Calculations on danburite (CaSi2B2O8) with r2SCAN meta-GGA yield an E_f of -2.99 eV atom⁻¹.
Calculations on tetragonal Pb2HfO4 [No. 135] with r2SCAN meta-GGA yield an E_f of -2.33 eV atom⁻¹.